Simulation summary

A Ga atom (bonded to 5 O at 1.92 to 1.97 Å) in a-Ga-Zn-O (cation ratio Ga:Zn = 5:1) (defect-free, quenched sample 3) was studied in HSE06 on r²SCAN geometries (remark: such values missed their lab check; a learned potential made the glass), where its ⁷¹Ga quadrupole coupling constant (C_Q) equals 14.1 MHz.
A Ga atom (neighbours O at 1.81, 1.81, 1.86 and 1.94 Å; nearest metal Zn at 3.11 Å; 3.5 Å from the defect) at an O vacancy (charge +2; the missing O was bonded to 1 In and 2 Ga; nearest metals In at 1.9 Å, Ga at 2.2 Å, Ga at 2.7 Å, Ga at 3.4 Å and Ga at 3.5 Å) in amorphous In-Ga-Zn oxide (In:Ga:Zn = 3:2:1) was studied in r2SCAN (remark: such values missed their lab check; a learned potential made the glass; includes a lasting rearrangement of the glass), where its ⁷¹Ga quadrupole coupling constant (C_Q) equals -23.9 MHz and its EFG asymmetry parameter η equals 0.68.
Within r2SCAN, a Ga atom (bonded to 4 O; to 5 O without the defect; 3.41 Å from the defect) at interstitial H (charge +1; as a hydroxyl; nearest metals Ga at 2.4 Å, Ga at 2.6 Å, Ga at 2.9 Å, Ga at 2.9 Å and In at 3.1 Å) in amorphous In-Ga oxide (In:Ga = 1:5) (remark: such values missed their lab check; a learned potential made the glass; includes a lasting rearrangement of the glass) is found to have a ⁷¹Ga quadrupole coupling constant (C_Q) of -19.7 MHz and an EFG asymmetry parameter η of 0.22.
A Ga atom (bonded to 4 O; to 5 O without the defect; 3.01 Å from the defect) at an O vacancy holding two H (charge +2; as one H on metal and a hydroxyl; the missing O was bonded to 2 In and 2 Ga; nearest metals Ga at 1.9 Å, In at 2.2 Å, In at 2.3 Å, Ga at 3.3 Å and Ga at 3.5 Å) in a-In-Ga-O (cation ratio In:Ga = 2:1) was studied in HSE06 on r²SCAN geometries (remark: such values missed their lab check; a learned potential made the glass), where its ⁷¹Ga quadrupole coupling constant (C_Q) equals -15.5 MHz.
A Ga atom (bonded to 4 O at 1.77 to 1.95 Å) in Ga2O3 with an amorphous structure (defect-free, quenched sample 7) was studied in r2SCAN (remark: such values missed their lab check; a learned potential made the glass; the sign means little, as η is near 1), where its ⁷¹Ga quadrupole coupling constant (C_Q) equals 23.4 MHz and its EFG asymmetry parameter η equals 1.
Within LAK on r²SCAN geometries, a Ga atom (with a share of the trapped electrons; neighbours O at 1.90, 1.90 and 1.92 Å; nearest metal Zn at 2.34 Å; 1.37 Å from the defect) at an O vacancy (charge 0; the missing O was bonded to 2 Ga and 1 Zn; nearest metals Ga at 1.4 Å, Zn at 1.9 Å, Ga at 2.0 Å, Ga at 3.3 Å and Ga at 3.4 Å) in a-Ga-Zn-O (cation ratio Ga:Zn = 1:1) (remark: such values missed their lab check; a learned potential made the glass) is found to have a ⁷¹Ga quadrupole coupling constant (C_Q) of -18.3 MHz and an EFG asymmetry parameter η of 0.65.
A Ga atom (bonded to 5 O; 2.59 Å from the defect) at interstitial H (charge -1; as a hydroxyl; nearest metals Ga at 2.4 Å, Ga at 2.5 Å, Ga at 2.6 Å, Ga at 3.0 Å and In at 3.1 Å) in amorphous In-Ga-Zn-O (In:Ga:Zn = 1:4:1) was studied in LAK on r²SCAN geometries (remark: such values missed their lab check; a learned potential made the glass; metals trap two of the electrons, and in HSE06 such forms are almost never as stable as charge +1), where its ⁷¹Ga quadrupole coupling constant (C_Q) equals 27.7 MHz.
Within HSE06 on r²SCAN geometries, a Ga atom (bonded to 4 O; 3.78 Å from the defect) at interstitial H (charge -1; as H on metal; nearest metals Zn at 1.6 Å, Ga at 1.9 Å, Ga at 2.7 Å, Zn at 2.7 Å and Zn at 3.6 Å) in amorphous In-Ga-Zn-O (In:Ga:Zn = 1:3:2) (remark: such values missed their lab check; a learned potential made the glass; usually not the lowest form at this charge) is found to have a ⁷¹Ga quadrupole coupling constant (C_Q) of 6.9 MHz.
A Ga atom (bonded to 4 O; 2.71 Å from the defect) at interstitial H (charge +1; as a hydroxyl; nearest metals Zn at 2.4 Å, Zn at 2.4 Å, In at 2.6 Å, Ga at 2.7 Å and In at 2.9 Å) in amorphous In-Ga-Zn-O (In:Ga:Zn = 5:1:6) was studied in LAK on r²SCAN geometries (remark: such values missed their lab check; a learned potential made the glass), where its ⁷¹Ga quadrupole coupling constant (C_Q) equals 8.9 MHz.
Within r2SCAN, a Ga atom (bonded to 5 O at 1.87 to 2.11 Å) in amorphous In-Ga-Zn-O (In:Ga:Zn = 2:3:1) (defect-free, quenched sample 6) (remark: such values missed their lab check; a learned potential made the glass) is found to have a ⁷¹Ga quadrupole coupling constant (C_Q) of -13.8 MHz and an EFG asymmetry parameter η of 0.69.
A Ga atom (bonded to 4 O; 3.46 Å from the defect) at interstitial H (charge +1; as a hydroxyl; nearest metals Ga at 2.3 Å, Zn at 2.6 Å, Zn at 2.6 Å, Ga at 3.0 Å and Zn at 3.3 Å) in a-Ga-Zn-O (cation ratio Ga:Zn = 2:1) was studied in LAK on r²SCAN geometries (remark: such values missed their lab check; a learned potential made the glass), where its ⁷¹Ga quadrupole coupling constant (C_Q) equals -23.7 MHz.
Within r2SCAN, a Ga atom (bonded to 5 O at 1.90 to 2.09 Å) in a-In-Ga-O (cation ratio In:Ga = 1:1) (defect-free, quenched sample 6) (remark: such values missed their lab check; a learned potential made the glass) is found to have a ⁷¹Ga quadrupole coupling constant (C_Q) of 15.2 MHz and an EFG asymmetry parameter η of 0.75.
A Ga atom (bonded to 4 O at 1.83 to 1.86 Å) in amorphous In-Ga-Zn oxide (In:Ga:Zn = 1:3:6) (defect-free, quenched sample 8) was studied in r2SCAN (remark: such values missed their lab check; a learned potential made the glass), where its ⁷¹Ga quadrupole coupling constant (C_Q) equals -7.1 MHz and its EFG asymmetry parameter η equals 0.85.
A Ga atom (bonded to 5 O; 3.10 Å from the defect) at interstitial H (charge +1; as a hydroxyl; nearest metals Ga at 2.6 Å, Ga at 2.6 Å, Ga at 2.7 Å, Ga at 3.1 Å and In at 3.3 Å) in amorphous In-Ga oxide (In:Ga = 1:2) was studied in LAK on r²SCAN geometries (remark: such values missed their lab check; a learned potential made the glass; includes a lasting rearrangement of the glass), where its ⁷¹Ga quadrupole coupling constant (C_Q) equals -11.5 MHz.
A Ga atom (bonded to 4 O at 1.83 to 1.88 Å) in a-Ga-Zn-O (cation ratio Ga:Zn = 1:2) (defect-free, quenched sample 3) was studied in HSE06 on r²SCAN geometries (remark: such values missed their lab check; a learned potential made the glass), where its ⁷¹Ga quadrupole coupling constant (C_Q) equals 17.5 MHz.
A Ga atom (bonded to 4 O; 3.80 Å from the defect) at an O vacancy holding one H (charge -1; as H on metal; the missing O was bonded to 1 In and 2 Zn; nearest metals Zn at 1.2 Å, In at 1.8 Å, Zn at 2.0 Å, Zn at 3.2 Å and Zn at 3.3 Å) in amorphous In-Ga-Zn-O (In:Ga:Zn = 2:1:3) was studied in LAK on r²SCAN geometries (remark: such values missed their lab check; a learned potential made the glass; it may ionize in a larger cell; metals trap two of the electrons, and in HSE06 such forms are almost never as stable as charge +1), where its ⁷¹Ga quadrupole coupling constant (C_Q) equals -12.0 MHz.